Calculated properties

formula  space group  system  functional  largest S–ligand distance in the first coordination shell [Å]  strain component in the direction normal to (001) [%]
CdHgSSe  Pmm2  +1.2% isotropic strain within the (001) plane  DFT (r2SCAN)  2.592  -1.853